Relaxed structures from a DFT study of Si on As's site at the As core of the 90° Shockley partial in AlAs (F-43m)

They can include metastable forms and reference structures, such as a clean host or a free molecule. Learned potentials proposed many of the starting structures, and made any amorphous part.

The defect in the dipole's cell (Al288As287Si, charge -1), relaxed in r2SCAN:
576
Lattice="19.6482 -19.728 0.0167 22.0094 19.728 -0.0284 0 0 16.0645" pbc="T T T"
Al 22.732 -16.025 0.012
As 15.68 -13.555 0.01
Al 18.007 -12.732 0.01
As 10.992 -10.261 0.023
As 17.979 -10.268 0.008
Al 20.303 -9.449 0.006
As 20.342 -6.987 0.006
As 27.23 -7.005 0.002
Al 22.662 -6.16 0.003
Al 29.539 -6.221 0.023
Al 8.608 -6.124 0.017
As 29.605 -3.751 0.019
As 36.276 -3.8 -0.007
As 8.518 -3.666 0.018
As 22.795 -3.697 0
Al 3.81 -2.865 0.011
Al 18.214 -2.866 0
As 18.587 -0.426 -0.006
Al 1.098 0.416 0.013
Al 7.93 0.403 0.037
As 35.472 2.834 0.01
As 21.201 2.875 -0.004
Al 23.532 3.719 -0.012
Al 37.799 3.711 -0.014
Al 16.691 3.76 0.001
As 30.651 6.122 0.04
As 16.759 6.2 0.007
As 23.636 6.161 0.003
Al 19.059 7.013 0.013
Al 25.953 7 0.004
Al 32.987 6.978 0.005
As 12.154 9.419 -0.01
As 19.066 9.461 -0.006
As 26.014 9.46 0.004
Al 14.459 10.21 0.03
Al 21.396 10.264 0.047
Al 28.326 10.278 0.007
As 21.315 12.744 -0.019
As 28.301 12.747 -0.004
Al 16.726 13.475 0
Al 23.623 13.559 0.001
As 23.51 16.025 -0.024
Al 18.885 16.827 -0.021
As 3.435 -0.415 0.071
Al 30.633 3.641 0.1
As 14.431 12.66 0.074
Al 31.921 -3.022 0.231
Al 13.979 0.615 0.251
As 32.475 -0.612 0.745
Al 11.653 0.604 1.359
As 34.776 -0.618 1.751
As 12.26 -3.574 1.859
As 28.851 -0.474 1.943
Al 24.377 0.433 1.935
As 10.97 2.93 1.92
As 16.975 -16.841 2.013
Al 19.291 -16.014 2.017
As 19.174 -13.556 2.016
As 26.065 -13.527 1.99
Al 14.478 -12.757 2.02
Al 21.486 -12.737 2.014
As 14.478 -10.275 2.014
As 21.452 -10.277 2.011
As 28.337 -10.28 1.997
Al 23.759 -9.45 2.011
Al 30.653 -9.53 2.01
Al 9.826 -9.396 2.035
Al 16.814 -9.445 2.017
As 30.643 -7.093 2.016
As 16.858 -6.976 2.021
As 23.79 -6.992 2.009
As 9.843 -6.903 2.023
Al 19.196 -6.158 2.015
Al 26.1 -6.188 2.007
Al 12.191 -6.058 1.953
As 5.035 -3.663 2.026
As 19.334 -3.696 2.019
As 26.198 -3.725 2.001
Al 35.151 -3.052 2.018
Al 21.674 -2.857 2.004
Al 28.503 -2.934 2.017
Al 14.703 -2.816 1.986
As 22.028 -0.409 1.987
Al 17.548 0.409 2.032
Al 39.318 0.432 1.969
As 4.226 2.87 1.999
As 17.768 2.864 2.007
As 24.697 2.877 1.992
Al 34.196 3.591 2.021
Al 20.068 3.71 2.008
Al 27.058 3.692 2.003
Al 6.49 3.753 1.963
Al 13.237 3.793 1.97
As 34.149 6.088 2.003
As 13.297 6.229 2.005
As 20.186 6.152 2.009
As 27.138 6.158 2.009
Al 8.715 7.006 1.957
Al 15.608 6.986 2.015
Al 22.489 7.06 2.009
As 15.615 9.431 2.033
Si 22.526 9.463 2.008
As 29.518 9.454 2.021
Al 17.922 10.24 2.015
Al 24.787 10.271 2.007
As 17.872 12.701 2.016
As 24.823 12.757 2.001
Al 20.17 13.537 2.002
Al 27.126 13.599 2.005
As 20.034 16.004 1.987
Al 22.323 16.845 1.983
As 21.985 19.304 1.984
Al 32.936 -6.314 2.123
Al 7.357 -2.787 2.059
As 15.273 -0.423 2.064
Al 4.643 0.422 2.054
Al 29.479 6.97 2.05
As 7.025 -0.339 2.178
As 31.765 2.786 2.155
As 32.891 -3.875 2.266
Al 31.08 0.415 2.478
As 11.797 -0.388 3.676
Al 11.201 -2.759 3.929
As 38.111 -0.423 3.918
Al 27.704 0.421 3.898
Al 35.736 0.419 3.887
Al 9.867 3.781 3.949
As 20.441 -16.851 4.023
Al 22.744 -16.025 4.027
As 15.677 -13.563 4.022
As 22.629 -13.568 4.021
Al 18.006 -12.738 4.022
Al 24.929 -12.745 4.014
As 10.994 -10.271 4.035
As 17.981 -10.276 4.02
As 24.885 -10.292 4.016
Al 20.304 -9.455 4.019
Al 27.189 -9.499 4.008
Al 13.317 -9.397 4.015
As 27.186 -7.058 4.015
As 20.345 -6.994 4.017
As 13.34 -6.908 3.994
Al 29.502 -6.344 4.023
Al 22.661 -6.162 4.015
Al 15.699 -6.12 4.027
Al 8.681 -6.006 4.035
As 29.492 -3.922 4.008
As 36.283 -3.776 4.048
As 15.806 -3.654 4.036
As 22.79 -3.703 4.01
As 8.715 -3.488 4.039
Al 3.789 -2.875 4.022
Al 25.107 -2.879 4.005
Al 18.189 -2.849 4.023
As 3.441 -0.42 4.016
As 25.405 -0.424 3.977
Al 1.121 0.421 3.997
Al 14.094 0.392 4.038
Al 20.925 0.427 4.028
As 28.214 2.843 4.032
As 14.326 2.864 3.965
As 21.215 2.875 4.011
As 35.451 2.862 4.009
As 7.564 3.014 3.998
Al 16.625 3.69 4.005
Al 23.545 3.716 4.01
Al 37.794 3.703 3.986
As 16.726 6.147 4.021
As 9.858 6.227 3.96
As 23.651 6.163 4.007
Al 12.157 7.012 4.008
Al 19.033 6.982 4.004
Al 25.967 7.015 4.015
Al 32.988 6.967 4.019
As 12.149 9.45 4.017
As 19.052 9.436 4.03
As 26.038 9.483 4.008
Al 14.466 10.201 4.046
Al 21.384 10.249 3.967
Al 28.352 10.319 4.027
As 21.306 12.729 4.02
As 28.363 12.81 4.007
Al 16.728 13.49 4.03
Al 23.613 13.548 3.994
As 23.495 16.014 3.993
Al 18.881 16.848 3.984
As 18.584 -0.41 4.08
Al 30.62 3.634 4.15
As 30.648 6.115 4.081
As 14.449 12.64 4.091
Al 31.703 -3.047 4.268
Al 8.046 0.613 4.272
As 31.189 -0.627 4.802
Al 10.367 0.602 5.382
As 28.877 -0.62 5.779
As 34.804 -0.481 5.927
Al 39.299 0.421 5.936
As 10.981 2.935 5.936
As 16.956 -16.851 6.024
Al 19.279 -16.025 6.03
As 19.165 -13.565 6.032
As 26.062 -13.526 6.037
Al 14.513 -12.718 6.031
Al 21.48 -12.746 6.031
As 21.444 -10.285 6.029
As 28.337 -10.28 6.018
As 14.494 -10.248 6.019
Al 23.751 -9.461 6.021
Al 30.648 -9.508 6.043
Al 9.833 -9.399 6.045
Al 16.828 -9.437 6.027
As 16.871 -6.975 6.021
As 23.775 -7.006 6.025
As 9.843 -6.907 6.039
Al 19.206 -6.158 6.025
Al 26.085 -6.218 6.024
Al 12.19 -6.058 6.023
As 26.159 -3.766 6.022
As 5.005 -3.703 6.023
As 19.344 -3.701 6.02
As 12.251 -3.571 6.023
Al 28.467 -3.04 6.005
Al 21.681 -2.863 6.021
Al 35.126 -2.948 6.036
Al 7.317 -2.81 6.029
As 22.044 -0.418 6.028
Al 24.361 0.439 6.007
As 4.216 2.874 6.025
As 17.75 2.868 6.018
As 24.686 2.881 6.023
Al 13.269 3.725 5.981
Al 20.067 3.703 6.012
Al 27.033 3.711 6.02
Al 6.489 3.752 6.031
As 13.291 6.177 6.002
As 20.177 6.162 6.017
As 27.134 6.171 6.027
As 34.197 6.165 6.026
Al 8.717 7.001 5.98
Al 15.596 6.97 6.028
Al 22.494 6.999 6.007
As 22.511 9.457 6.026
As 29.521 9.467 6.04
Al 17.904 10.231 6.023
Al 24.83 10.267 6.008
As 17.875 12.687 6.031
As 24.796 12.735 6.007
Al 20.16 13.555 6.011
Al 27.113 13.567 6.006
As 20.031 16.022 6.001
Al 22.324 16.854 5.996
As 22.001 19.316 5.973
As 30.641 -7.068 6.053
Al 32.944 -6.305 6.109
Al 14.666 -2.791 6.063
As 6.748 -0.41 6.102
Al 4.474 0.411 6.062
Al 17.383 0.423 6.072
Al 34.274 3.702 6.051
Al 29.473 6.99 6.067
As 15.601 9.418 6.057
As 32.908 -3.862 6.197
As 14.997 -0.346 6.185
As 31.944 2.836 6.173
Al 32.593 0.457 6.488
As 10.221 -0.405 7.682
Al 10.836 -2.785 7.936
Al 27.945 0.422 7.916
Al 35.959 0.4 7.888
As 20.431 -16.854 8.041
Al 22.732 -16.026 8.044
As 15.68 -13.554 8.042
As 22.631 -13.563 8.039
Al 18.008 -12.732 8.042
Al 24.922 -12.704 8.031
As 17.98 -10.268 8.04
As 24.896 -10.253 8.032
Al 27.208 -9.461 8.025
Al 13.328 -9.423 8.033
Al 20.303 -9.449 8.038
As 13.37 -6.95 8.009
As 20.342 -6.987 8.038
As 27.229 -7.006 8.034
Al 22.662 -6.161 8.035
Al 8.607 -6.125 8.049
Al 15.72 -6.144 8.032
As 36.274 -3.797 8.026
As 8.516 -3.668 8.05
As 15.855 -3.688 8.028
As 22.796 -3.697 8.033
Al 3.81 -2.868 8.04
Al 18.215 -2.865 8.033
Al 25.119 -2.867 8.025
As 18.588 -0.424 8.026
As 25.566 -0.423 7.955
As 38.26 -0.43 7.976
Al 1.097 0.415 8.045
Al 20.906 0.429 8.014
As 35.473 2.835 8.042
As 7.628 2.876 8.011
As 21.201 2.879 8.026
As 28.247 2.861 8.005
As 14.408 3.015 8.015
Al 23.531 3.719 8.025
Al 37.799 3.711 8.018
Al 9.884 3.763 7.951
Al 16.693 3.76 8.03
As 9.853 6.207 7.983
As 16.758 6.201 8.039
As 23.637 6.174 8.03
Al 12.161 6.978 8.011
Al 19.057 7.005 8.028
Al 25.966 6.992 8.036
Al 32.989 6.978 8.037
As 12.149 9.419 8.024
As 19.066 9.457 8.038
As 26 9.455 8.031
Al 21.374 10.277 8.027
Al 28.325 10.279 8.044
As 21.319 12.741 8.024
As 28.297 12.745 8.026
Al 16.72 13.479 8.029
Al 23.628 13.56 8.016
As 23.508 16.024 8.007
Al 18.881 16.831 8.011
As 10.996 -10.262 8.057
Al 29.538 -6.221 8.054
As 29.604 -3.751 8.05
As 3.433 -0.418 8.103
Al 7.929 0.4 8.07
Al 30.636 3.639 8.132
As 30.655 6.12 8.072
Al 14.452 10.212 8.062
As 14.427 12.662 8.107
Al 31.92 -3.021 8.262
Al 13.98 0.616 8.283
As 32.474 -0.611 8.775
Al 11.655 0.604 9.391
As 34.775 -0.616 9.783
As 12.261 -3.574 9.891
As 16.976 -16.84 10.045
Al 19.291 -16.014 10.05
As 19.174 -13.556 10.048
As 26.064 -13.528 10.023
Al 21.486 -12.737 10.046
As 14.481 -10.275 10.047
As 21.452 -10.277 10.043
As 28.332 -10.281 10.029
Al 23.759 -9.451 10.043
Al 30.647 -9.529 10.042
Al 16.816 -9.444 10.049
As 30.64 -7.093 10.048
As 23.79 -6.993 10.041
Al 19.197 -6.157 10.047
Al 26.1 -6.19 10.039
Al 12.192 -6.057 9.985
As 26.199 -3.728 10.033
Al 21.674 -2.857 10.036
Al 28.504 -2.935 10.05
Al 14.705 -2.813 10.018
As 28.853 -0.476 9.976
As 22.028 -0.408 10.019
Al 24.378 0.43 9.967
Al 39.318 0.435 10.002
As 4.225 2.868 10.031
As 10.971 2.93 9.952
As 17.773 2.873 10.039
As 24.699 2.878 10.024
Al 20.076 3.711 10.041
Al 27.063 3.686 10.035
Al 6.489 3.751 9.995
Al 13.238 3.794 10.003
As 34.151 6.087 10.036
As 13.297 6.23 10.037
As 20.181 6.168 10.042
As 27.144 6.153 10.041
Al 8.713 7.006 9.989
Al 15.608 6.986 10.047
Al 22.493 7.002 10.041
As 22.521 9.463 10.04
Al 17.91 10.249 10.047
Al 24.839 10.286 10.04
As 17.865 12.706 10.048
As 24.807 12.753 10.033
Al 20.158 13.544 10.034
Al 27.127 13.59 10.037
As 20.033 16.006 10.019
Al 22.322 16.845 10.015
As 21.984 19.303 10.017
Al 14.48 -12.757 10.052
Al 9.829 -9.396 10.067
As 16.859 -6.975 10.053
As 9.842 -6.903 10.055
As 5.027 -3.672 10.058
As 19.335 -3.695 10.051
Al 35.148 -3.05 10.05
Al 7.353 -2.794 10.092
As 15.277 -0.42 10.096
Al 4.64 0.42 10.086
Al 17.552 0.413 10.065
Al 34.198 3.591 10.054
Al 29.486 6.966 10.083
As 15.61 9.431 10.065
As 29.518 9.451 10.054
Al 32.932 -6.312 10.156
As 7.021 -0.344 10.21
As 31.767 2.784 10.187
As 32.888 -3.873 10.298
Al 31.081 0.414 10.511
As 11.798 -0.388 11.708
As 38.11 -0.42 11.95
Al 27.705 0.418 11.931
Al 35.735 0.42 11.92
Al 24.928 -12.746 12.047
As 24.884 -10.293 12.049
Al 27.187 -9.5 12.042
Al 13.32 -9.397 12.046
As 27.185 -7.059 12.048
As 20.345 -6.994 12.05
As 13.34 -6.907 12.026
Al 22.661 -6.163 12.047
As 29.491 -3.922 12.042
As 22.79 -3.704 12.042
Al 25.108 -2.881 12.037
Al 11.201 -2.759 11.96
As 3.44 -0.423 12.049
As 25.407 -0.427 12.007
Al 1.12 0.42 12.03
As 14.328 2.865 11.997
As 21.215 2.879 12.046
As 35.451 2.863 12.042
As 7.564 3.011 12.029
Al 16.627 3.69 12.04
Al 23.544 3.715 12.037
Al 37.795 3.704 12.019
Al 9.867 3.78 11.981
As 9.857 6.227 11.991
As 23.651 6.176 12.046
Al 12.156 7.011 12.04
Al 25.978 7.005 12.048
As 12.144 9.449 12.048
As 26.024 9.476 12.047
As 21.311 12.728 12.042
As 28.359 12.809 12.041
Al 23.619 13.551 12.043
As 23.493 16.013 12.026
Al 18.878 16.852 12.017
As 20.441 -16.852 12.056
Al 22.744 -16.026 12.059
As 15.678 -13.563 12.055
As 22.629 -13.569 12.054
Al 18.006 -12.738 12.055
As 10.997 -10.271 12.066
As 17.982 -10.276 12.053
Al 20.304 -9.455 12.051
Al 29.501 -6.344 12.057
Al 15.7 -6.119 12.059
Al 8.681 -6.007 12.067
As 36.281 -3.773 12.08
As 15.806 -3.653 12.068
As 8.713 -3.49 12.071
Al 3.789 -2.877 12.058
Al 18.19 -2.848 12.055
As 18.585 -0.408 12.112
Al 14.095 0.393 12.07
Al 20.926 0.427 12.06
As 28.217 2.84 12.065
As 16.725 6.148 12.053
As 30.651 6.113 12.114
Al 19.031 6.975 12.053
Al 32.991 6.966 12.051
As 19.052 9.432 12.051
Al 14.459 10.203 12.078
Al 21.361 10.263 12.05
Al 28.352 10.32 12.054
As 14.445 12.641 12.122
Al 16.722 13.494 12.066
Al 30.622 3.632 12.182
Al 31.702 -3.047 12.302
Al 8.045 0.61 12.303
As 31.189 -0.627 12.836
Al 10.367 0.602 13.413
As 28.877 -0.62 13.813
Al 28.467 -3.04 14.039
As 34.804 -0.481 13.96
Al 24.361 0.439 14.034
Al 39.298 0.421 13.969
As 10.98 2.935 13.968
As 24.686 2.881 14.048
Al 13.269 3.724 14.013
Al 27.033 3.711 14.05
As 13.291 6.177 14.034
Al 8.717 7.001 14.012
As 22.51 9.458 14.049
As 24.796 12.734 14.049
Al 27.113 13.566 14.046
As 20.032 16.021 14.025
Al 22.325 16.854 14.034
As 22.001 19.316 14.006
As 16.956 -16.851 14.057
Al 19.279 -16.025 14.063
As 19.165 -13.565 14.065
As 26.062 -13.526 14.069
Al 14.513 -12.718 14.064
Al 21.48 -12.746 14.063
As 21.444 -10.285 14.062
As 28.337 -10.28 14.051
As 14.494 -10.248 14.051
Al 23.751 -9.461 14.055
Al 30.648 -9.509 14.077
Al 9.833 -9.399 14.072
Al 16.828 -9.437 14.059
As 30.641 -7.068 14.086
As 16.871 -6.975 14.053
As 23.775 -7.006 14.058
As 9.843 -6.907 14.071
Al 32.944 -6.305 14.144
Al 19.206 -6.158 14.057
Al 26.085 -6.218 14.058
Al 12.19 -6.058 14.054
As 26.159 -3.766 14.055
As 5.005 -3.703 14.057
As 19.344 -3.701 14.052
As 12.252 -3.57 14.054
Al 21.681 -2.863 14.053
Al 35.126 -2.948 14.071
Al 7.318 -2.81 14.062
Al 14.666 -2.791 14.095
As 6.748 -0.41 14.135
As 22.044 -0.419 14.059
Al 4.474 0.411 14.095
Al 17.383 0.423 14.105
As 4.216 2.874 14.057
As 17.75 2.868 14.053
Al 20.066 3.703 14.052
Al 34.274 3.702 14.085
Al 6.489 3.752 14.062
As 20.177 6.162 14.06
As 27.134 6.171 14.062
As 34.197 6.165 14.059
Al 15.596 6.969 14.065
Al 22.494 6.999 14.062
Al 29.472 6.99 14.097
As 15.601 9.417 14.08
As 29.52 9.467 14.065
Al 17.904 10.231 14.064
Al 24.83 10.266 14.063
As 17.875 12.687 14.058
Al 20.16 13.555 14.051
As 32.908 -3.862 14.23
As 14.997 -0.346 14.218
As 31.944 2.836 14.207
Al 32.593 0.457 14.522
As 10.222 -0.404 15.712
Al 27.943 0.425 15.948
Al 35.96 0.399 15.92
As 13.369 -6.951 16.041
Al 10.837 -2.784 15.968
As 25.563 -0.42 15.985
As 38.261 -0.434 16.007
Al 20.905 0.429 16.046
As 7.628 2.878 16.042
As 28.244 2.863 16.038
As 14.406 3.013 16.048
Al 9.885 3.764 15.983
As 9.855 6.208 16.015
Al 12.162 6.978 16.044
As 20.431 -16.854 16.073
As 22.632 -13.562 16.072
Al 24.923 -12.703 16.064
As 24.897 -10.253 16.065
Al 27.209 -9.461 16.058
Al 13.326 -9.423 16.065
Al 15.719 -6.145 16.064
As 15.854 -3.689 16.06
Al 25.118 -2.864 16.057
